Calculated properties

Task: estimate the r²SCAN result for tetragonal B2C2Ca (#127).
Answer: bulk modulus B 141 GPa

Task: estimate the r²SCAN result for the (010) orthorhombic HfN3Ti2 surface (#65).
Answer: E_surf 1.29 J m-2

Task: estimate the r²SCAN result for the (010) monoclinic Cu2GeHgS3Se surface (#8).
Answer: E_surf 0.47 J m-2

Q: What does r²SCAN give for Co3RuPd2 (R3m)?
A: The calculated VBM–CBM gap is 0.00 eV.

Q: What does HSE give for monoclinic AgCsHfS3 (#11) (elements: metals)?
A: The formation energy of the most stable exchange antisite pair is 1.32 eV.

Task: estimate the r²SCAN result for trigonal Ge8RuTe2 (#164).
Answer: formation enthalpy -0.03 eV/atom

Task: estimate the r²SCAN result for monoclinic Ba4Ge3O14PbZn2 (#4).
Answer: ρ 5.47 g/cm³, ΔE vs. competing phases 35 meV per atom and cohesive energy per atom 4.94 eV/atom

Q: What does r2SCAN+rVV10 give for rhombohedral indium(I) sulfide (In2S) (#166)?
A: The Wulff shape elongation is 1.05, the flatness of the equilibrium crystal shape is 1, the Wulff-shape surface energy Σγ_hkl A_hkl/ΣA_hkl is 0.36 J m-2, the formation energy ΔEf for a 5 nm crystallite is -0.316 eV/atom and the equilibrium morphology sphericity is 0.95.

Q: What does BEEF-vdW give for orthorhombic As2NbRbSi10Ti4Zr (#44) (compare: mixture)?
A: The energy of formation ΔEf at the BEEF-vdW level is -0.559 eV/atom, the Bayesian error estimate for the energy of formation (BEEF-vdW) is 0.151 eV/atom, the uncertainty in the energy above the competing-phase mixture is 13 meV per atom and the share of ensemble functionals that energetically favor it over the mixture of competing phases is 0.00 %.

Task: estimate the r2SCAN+rVV10 result for the (001) orthorhombic AgRb2Te4V surface (#70).
Answer: E_surf 0.16 J m-2

Task: estimate the r²SCAN result for monoclinic Ca2HfO6Zr (#14).
Answer: shear modulus 97 GPa and modulus of elasticity in tension 244 GPa

Task: estimate the r2SCAN+rVV10 result for cubic Cu2PSe3Tl (#198).
Answer: cell volume per atom 25.3 Å³ per atom

Task: estimate the r²SCAN result for monoclinic O6SnTa2 (#5).
Answer: formation enthalpy -2.64 eV/atom

Task: estimate the r²SCAN result for the (013) orthorhombic CuNiSb2 surface (#51) (non-spin-polarized).
Answer: vacuum work function 4.48 eV

Q: What does r²SCAN give for tetragonal GeLaNi (#129)?
A: The ρ is 7.14 g/cm³, the ΔE vs. competing phases is 51 meV per atom, the cohesive energy per atom is 4.87 eV/atom and the total density of states (TDOS) at EF is 0.76 per eV per atom.

Q: What does r²SCAN give for the (013) surface of Y2Zn (Pnma)?
A: The E_surf is 1.21 J m-2.